Simulation summary

With r2SCAN+U+rVV10, we obtain for Cs3MnCl5 (cesium manganese chloride) (space group I4/mcm, #140) a mean on site force constant (Cs) of 29 N/m, a mean on site force constant (Mn) of 139 N/m and a mean on site force constant (Cl) of 49 N/m.
With r²SCAN, we obtain for Na6CoS4 (sodium cobalt sulfide) (space group P63mc, #186) (calculated at 300 K) a frequency below which heat is carried (50%) of 44 cm-1 and a frequency below which heat is carried (90%) of 138 cm-1.
Calculations on Ca2Pd3O8 (calcium palladium oxide) (space group C2/m, #12) with r²SCAN yield a rms displacement at 298 K (Ca, a) of 0.078 Å, a rms displacement at 298 K (Ca, b) of 0.078 Å, a rms displacement at 298 K (Ca, c) of 0.082 Å, a rms displacement at 298 K (Pd, a) of 0.067 Å, a rms displacement at 298 K (Pd, b) of 0.059 Å and a rms displacement at 298 K (Pd, c) of 0.058 Å.
With r2SCAN+rVV10, we obtain for Sr2CaS3 (strontium calcium sulfide) (space group Immm, #71) a rms displacement at 298 K (S, a) of 0.090 Å, a rms displacement at 298 K (S, b) of 0.092 Å and a rms displacement at 298 K (S, c) of 0.090 Å.